{"compound": "Si2N2O", "space_group": "Cmc21", "system": "F on O's site next to P on Si's site", "method": "DFT-HSE06", "(2+/+) defect level above the top of the valence band [eV]": 2.05, "(2+/+) defect level below the bottom of the conduction band [eV]": 4.56, "(+/0) defect level above the top of the valence band [eV]": 2.25, "(+/0) defect level below the bottom of the conduction band [eV]": 4.36, "(0/2-) defect level above the top of the valence band [eV]": 5.27, "(0/2-) defect level below the bottom of the conduction band [eV]": 1.34}
{"compound": "hexagonal boron nitride", "system": "aluminum–boron complex (Al_B–B_N)", "method": "PBE0", "remark": "Al_B–B_N(+4) may not be converged; Al_B–B_N(+3) may not be converged", "(4+/3+) defect level above the top of the valence band [eV]": 0.40}
{"compound": "kesterite AgCuZnSnSe4", "system": "lithium at the zinc position (Li_Zn)", "method": "r²SCAN+rVV10 with HSE06 band edges", "(0/-) defect level above the top of the valence band [eV]": 0.03, "(0/-) defect level below the bottom of the conduction band [eV]": 0.76}
{"compound": "V2Te2O9", "space_group": "P21/c", "system": "interstitial O", "method": "r²SCAN with HSE06 band edges", "remark": "further charges may be stable", "(4+/2+) defect level above the top of the valence band [eV]": 0.61, "(4+/2+) defect level below the bottom of the conduction band [eV]": 2.62, "(2+/0) defect level above the top of the valence band [eV]": 1.17, "(2+/0) defect level below the bottom of the conduction band [eV]": 2.07, "(0/2-) defect level above the top of the valence band [eV]": 2.43, "(0/2-) defect level below the bottom of the conduction band [eV]": 0.81}